Within ωB97M-V/C-PCM//B3LYP-D4, the aqueous Si(OH)2F-OSiH3 + NH3 reaction (Si–O cleavage, SiO2 cluster model) (3 further explicit waters, etchant at 1 mol/L, an alternative to the lowest path found, associative path) (remark: this method missed its lab check) is found to have a Gibbs energy barrier at 25 °C (largest rise from the reactants or any minimum reached first) of 110.5 kJ/mol. Within r2SCAN, SnS-structured monolayer SnSe (at -2% strain along the zigzag axis with the other axis held, relaxed from a polar start) (remark: not checked against measurements) is found to have a 2D stress along the armchair axis (positive if tensile) of -0.39 N/m and a 2D stress along the zigzag axis (positive if tensile) of -0.82 N/m. An O atom (bonded to 1 In, 1 Ga and 2 Zn at 1.93 to 2.11 Å) in a-InGaZnO (In:Ga:Zn = 1:2:1) (defect-free, quenched sample 2) was studied in r2SCAN with semicore states (remark: such values missed their lab check; a learned potential made the glass), where its quadrupole coupling C_Q of ¹⁷O equals -2.18 MHz. Within PBEsol ΔSCF on r2SCAN+rVV10 geometries, a C atom (in a molecule with no bond to the surface; bonded to O and Co; one of 2 alike) of intact adsorbed CoCp(CO)2 on α-cristobalite SiO2(101) with 4.9 Q³ silanols/nm² (coverage 0.61 per nm²) (remark: not checked against measurements) is found to have a core-level C 1s binding-energy shift (relative to C bonded to O and Co in gaseous CoCp(CO)2) of 0.33 eV. Within HSE06 at r2SCAN's lattice, phosphorus substituting for silicon paired with a carbon interstitial in 4H-carborundum (4H polytype, charge -1, C1 but nearly Cs symmetry, local vibrational mode: the 2nd highest of 3, shared by the defect's C and P) is found to have a harmonic wavenumber of 1062 cm-1. Within optB88-vdW//rev-vdW-DF2, the reaction Ir(hfac)* → Ir* + hfac* on Ir(211) (hfac: hexafluoroacetylacetonate) (remark: this method puts whole depositions too far uphill) is found to have a reaction energy (each species adsorbed separately) of -0.02 eV. The etch step (*N)2(*NH)Si(NH2) + HF(g) + HF(g) → (*N)2SiF(NH2)···*NH2 + HF(g) (HF adding across the Si-N back bond (to *NH), with a second HF as the proton's relay) on NH2/NH-terminated a-Si3N4 (4.3 NH2 nm⁻², 4.3 NH nm⁻²) (at the Si that starts bonded to N at 1.71, N at 1.71, N at 1.81 and N at 1.85 Å, 1.16 nm² cell) was studied in HSE06-D3(BJ)//r2SCAN+rVV10 (remark: one patch of a glass that a learned potential made; one site of one small amorphous model; the saddle covers only a later part of the step; the surface is metastable, as it has a lower form), where its computed gap of the thin slab with its surface states (at the transition state) equals 4.79 eV. Within r2SCAN, an O atom (neighbours Ga at 1.82 Å (which has 4 O), Zn at 1.97 Å (4 O), Zn at 2.03 Å (4 O); H at 2.29 Å; 2.29 Å from the defect) at an O vacancy holding one H (charge -1; as H on metal; the missing O was bonded to 3 In; nearest metals In at 1.6 Å, In at 1.9 Å, In at 2.1 Å, Zn at 3.0 Å and Zn at 3.3 Å) in low-density amorphous InGaZnO4 (4.75 g/cm³) (remark: not checked against measurements; a learned potential made the glass; it may ionize in a larger cell; metals trap two of the electrons, and in HSE06 such forms are almost never as stable as charge +1; without the cell's charged background, about 0.2 eV higher per unit of positive charge; with the core hole its sign may differ) is found to have an initial-state O 1s binding-energy shift (relative to its element's mean in the defect-free film) of -0.48 eV and an initial-state O 1s binding-energy shift (relative to the same atom without the defect) of -0.93 eV.